GFN1-xTB (tight binding) gives tetragonal SnSi5 (I-4m2, No. 119) a lowest optical phonon frequency at Γ (imaginary shown as negative) of 66.50 cm-1. r2SCAN+D3(BJ) gives trigonal ordered In0.25Ga0.75Te0.75S0.25 (P3m1, No. 156) (biaxial ε∥ = +1%, (0001) plane) a lowest optical phonon frequency at Γ (imaginary shown as negative) of 17.50 cm-1. DFT-HSE06 predicts that tetragonal Ca3Hg2Ga (P4/mmm, No. 123) has a lowest optical phonon frequency at Γ (imaginary shown as negative) of 45.85 cm-1. DFT-r2SCAN predicts that TaNbBi2 (Pmm2) (+2% biaxial strain in the (010) plane) has a lowest optical phonon frequency at Γ (imaginary shown as negative) of 36.76 cm-1. DFT-r2SCAN gives Ga4AlN4As (R3m) a lowest optical phonon frequency at Γ (imaginary shown as negative) of 56.51 cm-1. SevenNet-0 (machine-learned potential) predicts that rhombohedral Sc6WO12 (R-3, No. 148) (+3.6% shear deformation between [1-100] and [0001]) has a lowest optical phonon frequency at Γ (imaginary shown as negative) of 128.4 cm-1. DFT-HSE06 predicts that orthorhombic BeCd4Se3Te2 (Imm2, No. 44) (P = 1 GPa) has a lowest optical phonon frequency at Γ (imaginary shown as negative) of 28.95 cm-1. DFT-PBEsol predicts that trigonal SrCa2F6 (P-31m, No. 162) (biaxial ε∥ = +0.8%, (0001) plane) has a lowest optical phonon frequency at Γ (imaginary shown as negative) of 71.17 cm-1. DFT-PBEsol predicts that rhombohedral ordered HgS0.25Te0.75 (R3m, No. 160) (remark: metallic, and in good metals electrons carry most of the heat; the lattice part leaves out scattering by electrons, so may be too high) has a lowest optical phonon frequency at Γ (imaginary shown as negative) of 16.09 cm-1, a mean κ_lat (T = 300 K) of 0.565 W/m·K, a 300 K lattice thermal conductivity (LTC) transverse to the c axis of 0.603 W/m·K and an isotropic average of the lattice thermal conductivity tensor at 300 K in the absence of isotopic disorder of 0.566 W/m·K. DFT-PBEsol predicts that hexagonal Zr2NTe (P63/mmc, No. 194) has a lowest optical phonon frequency at Γ (imaginary shown as negative) of 86.69 cm-1, a 300 K lattice-scattering resistivity in the basal plane of 24.70 micro-ohm cm, a c-axis electron-phonon resistivity at 300 K of 18.91 micro-ohm cm, a λep of 0.434 and an electron mean free path λ (300 K) of 6.686 nm. optB88-vdW predicts that monoclinic PtAu3 (C2/m, No. 12) (biaxial ε∥ = +2.4%, (001) plane) has a lowest optical phonon frequency at Γ (imaginary shown as negative) of 44.52 cm-1. When unstrained Sc2Si2O7 (C2/m) is measured, the refractive index is 1.785 (at 589 nm, middle principal value). DFT-r2SCAN gives thortveitite (scandium pyrosilicate) (C2/m, No. 12) (+0.5% axial strain in the [001] direction) a lowest optical phonon frequency at Γ (imaginary shown as negative) of 139.7 cm-1, a direction-averaged optical dielectric constant of 3.334 and an orientationally averaged refractive index in the long-wavelength limit of 1.826. DFT-PBEsol predicts that AcKSe2 (R-3m) (-2% biaxial strain in the (0001) plane) has a lowest optical phonon frequency at Γ (imaginary shown as negative) of 86.96 cm-1, a direction-averaged optical dielectric constant of 5.156, an orientationally averaged refractive index in the long-wavelength limit of 2.271 and a ne − no of -0.284. PET-OMat-S (machine-learned potential) predicts that rhombohedral MgSc2O4 (R3m, No. 160) has a lowest optical phonon frequency at Γ (imaginary shown as negative) of 133.8 cm-1, a mean κ_lat (T = 300 K) of 14.42 W/m·K, a 300 K lattice thermal conductivity (LTC) transverse to the c axis of 15.12 W/m·K, a c-axis κ_lat at 300 K of 13.04 W/m·K and an isotropic average of the lattice thermal conductivity tensor at 300 K in the absence of isotopic disorder of 14.49 W/m·K. MACE-MPA-0 (machine-learned potential) gives TaNb3As2P2 (Cm) (-1.2% biaxial strain in the (001) plane) a lowest optical phonon frequency at Γ (imaginary shown as negative) of 111.0 cm-1. DFT-r2SCAN gives rhombohedral Li2CdSnBr6 (R3, No. 146) (biaxial ε∥ = -1.5%, (10-10) plane) a lowest optical phonon frequency at Γ (imaginary shown as negative) of 50.85 cm-1. HSE06+D3(BJ) gives monoclinic ordered Zr0.5Ti0.5Se2 (P2/m, No. 10) a lowest optical phonon frequency at Γ (imaginary shown as negative) of 40.51 cm-1. DFT-PBEsol gives hexagonal Ti4Al3 (P6/mmm, No. 191) (+3% shear deformation between [1-100] and [0001]) a lowest optical phonon frequency at Γ (imaginary shown as negative) of 159.7 cm-1. DFT-r2SCAN predicts that LaBiO2Te (I4mm) has a lowest optical phonon frequency at Γ (imaginary shown as negative) of 39.71 cm-1. DFT-r2SCAN predicts that rhombohedral ordered Mg0.2Cd0.2Hg0.6S (R3m, No. 160) (biaxial ε∥ = -1.5%, (10-10) plane) has a lowest optical phonon frequency at Γ (imaginary shown as negative) of 17.96 cm-1. DFT-r2SCAN predicts that B1 scandium(III) nitride (+3% axial strain in the [111] direction) has a lowest optical phonon frequency at Γ (imaginary shown as negative) of 276.8 cm-1. PET-MAD-S 1.6 (machine-learned potential) predicts that monoclinic CsCdAs (C2/m, No. 12) (remark: doubtful: it relaxed to a cell whose proportions differ from the given one's by over 8%) has a lowest optical phonon frequency at Γ (imaginary shown as negative) of 33.44 cm-1. r2SCAN+D3(BJ) gives tetragonal LiBiOSe (P4/nmm, No. 129) a lowest optical phonon frequency at Γ (imaginary shown as negative) of 39.54 cm-1, a direction-averaged optical dielectric constant of 7.783 and an orientationally averaged refractive index in the long-wavelength limit of 2.790. SevenNet-l3i5 (machine-learned potential) predicts that tetragonal KCuO (I4/mmm, No. 139) (+3% (001) biaxial strain, out-of-plane dimension fixed) has a lowest optical phonon frequency at Γ (imaginary shown as negative) of 57.73 cm-1. PET-OMAD-S (machine-learned potential) predicts that cubic YPd2Ga (Fm-3m, No. 225) has a lowest optical phonon frequency at Γ (imaginary shown as negative) of 77.16 cm-1. DFT-r2SCAN predicts that orthorhombic Cu2GeSe2Te (Imm2, No. 44) has a lowest optical phonon frequency at Γ (imaginary shown as negative) of 53.20 cm-1. SevenNet-l3i5 (machine-learned potential) predicts that tetragonal AgZrPd2 (P4/mmm, No. 123) has a lowest optical phonon frequency at Γ (imaginary shown as negative) of 93.20 cm-1. PET-OMat-S (machine-learned potential) predicts that orthorhombic Nb3Ta2Mo (Amm2, No. 38) has a lowest optical phonon frequency at Γ (imaginary shown as negative) of 108.7 cm-1. DFT-PBEsol predicts that Sr3InO (Pm-3m) (+2% biaxial strain in the (001) plane) has a lowest optical phonon frequency at Γ (imaginary shown as negative) of 76.33 cm-1, a 300 K lattice-scattering resistivity in the basal plane of 93.01 micro-ohm cm, a c-axis electron-phonon resistivity at 300 K of 80.68 micro-ohm cm, a λep of 0.530 and an electron mean free path λ (300 K) of 3.533 nm. r2SCAN+D3(BJ) predicts that 1T-hafnium(IV) sulfide (P-3m1, No. 164) has a lowest optical phonon frequency at Γ (imaginary shown as negative) of 159.6 cm-1. PET-OMAD-S (machine-learned potential) predicts that CuAlTe2 (R3m) (+1.5% uniaxial strain along [1-100]) has a lowest optical phonon frequency at Γ (imaginary shown as negative) of 37.00 cm-1. DFT-PBEsol predicts that monoclinic NaAuPbSe2 (P2/c, No. 13) has a lowest optical phonon frequency at Γ (imaginary shown as negative) of 39.58 cm-1, a direction-averaged optical dielectric constant of 9.323 and an orientationally averaged refractive index in the long-wavelength limit of 3.053.